We ran LC-ωPBE-D3(BJ)/SMD//B3LYP-D4 on Si-N bond breaking by H3PO4(aq) in SiBN modeled as a SiF3-NHBH2 cluster (associative attack at 1 molar etchant, with 3 more water molecules included explicitly) (remark: this method missed its lab check; the change with temperature is unreliable; ωB97M-V's Si-N barriers are far below those from measured etch rates) and found that its log10 of the Eyring rate constant per bond (s⁻¹) at 80 °C and 1 M etchant is 2.8 and its log10 of the Eyring rate constant per bond (s⁻¹) at 160 °C and 1 M etchant is 2.7.
When Si-N bond scission by aqueous NH3 in SiF3-NHSiH3 (a model cluster for Si3N4) (associative attack at 1 molar etchant, with 3 more water molecules included explicitly) is calculated with ωB97M-V/C-PCM//B3LYP-D4 (remark: this method missed its lab check; the change with temperature is unreliable; ωB97M-V's Si-N barriers are far below those from measured etch rates), the log10 of the Eyring rate constant per bond (s⁻¹) at 80 °C and 1 M etchant is 6.0.
We ran r2SCAN-D4/SMD//B3LYP-D4 on the aqueous cleavage of the In-N bond of InCl2(H2O)-NHIn(OH)2(H2O) (a cluster model of InN) by HF with H3O⁺ (3 further explicit waters, etchant at 1 mol/L, its parts already together, a path on which the metal first binds the new group) (remark: this method missed its lab check; the change with temperature is unreliable; the metal has fewer neighbors than in many solids, so may react far more easily than its film; the metal may hold too few waters; ωB97M-V's barriers on metals are below measured ones; forms with a further bridge, which can be much lower, were left out) and found that its base-10 logarithm of the per-bond Eyring rate in s⁻¹ at 80 °C and a pre-associated etchant concentration of 1 mol L⁻¹ is 3.8.
When aqueous HF2⁻ attack on the Si-H bond of Si(SiH3)2(OH)-H, a cluster model of silicon, in the presence of NH4⁺ (microsolvated by 3 additional H2O, c(preassociated etchant) = 1 mol/L, associative path) is calculated with ωB97M-V/C-PCM//B3LYP-D4 (remark: this method missed its lab check; the change with temperature is unreliable), the base-10 logarithm of the per-bond Eyring rate in s⁻¹ at 80 °C and a pre-associated etchant concentration of 1 mol L⁻¹ is 0.0.